Simulation summary

r2SCAN gives VNbBa2O6 (I4/mmm) a density of 6.46 g/cm³, an energy above competing phases of 4 meV/atom, a cohesive energy of 6.34 eV/atom and a states at Fermi level of 0.20 per eV per atom.
r2SCAN+U gives Co3TlO6 (C2/m) a bulk modulus of 140 GPa.
r2SCAN gives SnHf3O8 (P2) a density of 8.90 g/cm³, an energy above competing phases of 34 meV/atom and a cohesive energy of 7.04 eV/atom.
diffusion Monte Carlo on cohesion (with LDA's fixed nodes) gives scheelite-type ZrGeO4 a cohesive energy by diffusion Monte Carlo of 6.35 eV per atom.
r2SCAN+rVV10 predicts that LiYS2 (R-3m) has a net magnetic moment of 0.00 μB/atom.
r2SCAN predicts that Sc2SrF8 (116) (I-42m) has a surface energy of 0.59 J/m2.
diffusion Monte Carlo on cohesion (with LDA's fixed nodes) predicts that Ca3MgO4 (Cmmm) has a cohesive energy by diffusion Monte Carlo of 5.38 eV per atom.
r2SCAN predicts that the (11-2) surface of BaCuN (C2/c) has a surface energy of 0.83 J/m2.
r2SCAN predicts that Y3SiS2 (Immm) has a net magnetic moment of 0.00 μB/atom.
r2SCAN predicts that TiCrNiS4 (Imma) has a mean voltage with Li down to 0.05 V of 1.39 V, a capacity for Li down to 0.05 V of 748 mAh/g and a change of volume with Li down to 0.05 V of 87 %.
r2SCAN predicts that MgGa2SnN4 (I-4) has a shear modulus of 85 GPa and a Young's modulus of 218 GPa.
r2SCAN predicts that the (001) surface of SrSeO3 (P21/m) has a surface energy of 0.32 J/m2.
HSE06 gives Mo3CuY4Ba8O24 (I4/m) a formation energy of -2.77 eV/atom.
r2SCAN predicts that FeVSb (111) (F-43m) has a surface energy of 1.58 J/m2.
r2SCAN predicts that GaMnB (Cmcm) has a bulk modulus of 117 GPa.
r2SCAN gives CuSeO3 (010) (P-1) an ionization energy of 6.29 eV.
HSE06 gives PdP2 (C2/c) a formation energy of -0.57 eV/atom.
rev-vdW-DF2 gives GeSe2 (Ibam) a density of 4.41 g/cm³ and an energy above competing phases of 36 meV/atom. Experimentally, GeSe2 (layered, α-GeS2 type, P21/c) has a density of 4.39 g/cm³.
PBEsol gives wurtzite HgS (P63mc) a density of 7.62 g/cm³, an energy above competing phases of -140 meV/atom and a states at Fermi level of 0.01 per eV per atom. In experiments on HgS (phase not stated), the density is 7.73 g/cm³.
AFQMC on the volume (with the RPA's size correction) gives Al2SiTe (I-42d) a bulk modulus by AFQMC of 61.2 GPa, a volume by AFQMC of 26.30 Å³ per atom and a correction by AFQMC to the volume of -0.5 %.
r2SCAN gives Al2CoMn (I4/mmm) (remark: the magnetic order is undecided) a largest atomic moment of 3.12 μB, a magnetisation of 0.00 T, a size of the spin polarisation at Fermi level of 0.00 % and a lead of parallel spins over the best other order of -46 meV per magnetic atom.
r2SCAN gives the (001) surface of HfWSi (Pnma) a work function of 4.35 eV.
AFQMC on cohesion (with the RPA's size correction) predicts that AgLi2Sb (F-43m) has a cohesive energy by AFQMC of 2.78 eV per atom and a share of the cohesive energy that comes from correlation of 54 %.
r2SCAN gives B2 RuSc (Pm-3m) a shear modulus of 59 GPa and a Young's modulus of 156 GPa. Experimentally, RuSc (Pm-3m) has a Young's modulus of 155 GPa (B2).